Computed values

## tungsten (110) after deposition of 14.2 F per nm² onto the bare surface, one impact of a neutral 15 eV Ar atom, incident along the normal, on a line that passes 1.68 Å from F 1.6 Å above the top and 1.37 Å from F 1.3 Å above the top, slab at 0 K, depths below the host's highest atom, negative above it
r2SCAN molecular dynamics results
remark: one trajectory, not a mean
kinetic energy of the slab (at 296.2 fs): 4.18 eV

## fully CH₃-terminated Si(111) surface, one impact of a neutral 50 eV Ar atom, incident along the normal, on a line that passes 1.03 Å from H 2.3 Å above the top and 1.30 Å from H 2.3 Å above the top, slab at 0 K, depths below the host's highest atom, negative above it
r2SCAN molecular dynamics results
remark: one trajectory, not a mean
kinetic energy of the slab (at 27.5 fs): 8.96 eV
kinetic energy of the slab (at 32.2 fs): 8.35 eV
kinetic energy of the slab (at 54.1 fs): 6.70 eV
kinetic energy of the slab (at 62.1 fs): 10.76 eV
kinetic energy of the slab (at 88.6 fs): 26.32 eV
kinetic energy of the slab (at 187.4 fs): 15.26 eV

## rearranged amorphous Si₃N₄ with NH₂ and NH groups, one impact of a neutral 25 eV Ne atom, incident along the normal, aimed at a point 0.1 Å from the highest Si atom, on a line that passes 0.60 Å from H 0.7 Å above the top and 0.66 Å from N at the top, slab at 0 K, depths below the host's highest atom, negative above it
r2SCAN molecular dynamics results
remark: one trajectory, not a mean; a learned potential made the glass
kinetic energy of the slab (at 121.1 fs): 6.10 eV
kinetic energy of the slab (at 363.8 fs): 3.28 eV

## WSe₂ (monolayer), one impact of a neutral 50 eV Ar atom, incident along the normal, aimed at a point 0.1 Å from the middle of the widest gap between the top atoms, on a line that passes 1.81 Å from Se at the top and 1.94 Å from Se at the top, slab at 0 K, depths below the host's highest atom, negative above it
r2SCAN molecular dynamics results
remark: one trajectory, not a mean
kinetic energy of the slab (at 23 fs): 1.75 eV
kinetic energy of the slab (at 28.7 fs): 4.54 eV
kinetic energy of the slab (at 40.7 fs): 6.49 eV
kinetic energy of the slab (at 61.7 fs): 12.24 eV
kinetic energy of the slab (at 80.5 fs): 9.88 eV
kinetic energy of the slab (at 92.2 fs): 7.33 eV